Computed values

r2SCAN-D4//ωB97X-D3(BJ) predicts that the gas-phase dissociation Nb(OMe)3 → Nb(OMe)2 + OCH3 (remark: not checked against measurements) has a bond dissociation energy at 0 K of 3.76 eV.
hybrid DFT (HSE06) gives interstitial H in zinc-blende AlAs (space group F-43m) a highest stable charge of 1 e and a lowest stable charge of -1 e.
r2SCAN+rVV10 gives Cu single atom on suspended monolayer h-BN with a single V_N defect (adatom binding site reached from the lower side) (remark: this method missed its lab check) a height above the sheet's mid-plane of -1.64 Å.
CCSD(T)//ωB97X-D3(BJ) predicts that the reaction of MoF6 with HI to form MoF5I and HF in the gas phase (remark: the same calculation in ωB97M-V missed its lab check on transition metals' reaction enthalpies) has a reaction enthalpy at 298 K of 27.3 kJ/mol.